InGaZnO4 quenched into the amorphous state at 3 K ps⁻¹, Zn atom (bonded to 4 O at 1.91 to 2.10 Å), defect-free, quenched sample 5 / r2SCAN (remark: such values missed their lab check; a learned potential made the glass) / QCC C_Q for Zn-67 -24.4 MHz / EFG asymmetry parameter η 0.53